Within r2SCAN, ordered FrTlI0.5Br1.5 (#6) is found to have a mean Br–neighbor distance (6 nearest neighbors) of 3.564 Å and a mean I–neighbor distance (6 nearest neighbors) of 3.681 Å.
Within r2SCAN, RbIBr (#12) is found to have a mean Br–neighbor distance (6 nearest neighbors) of 3.415 Å.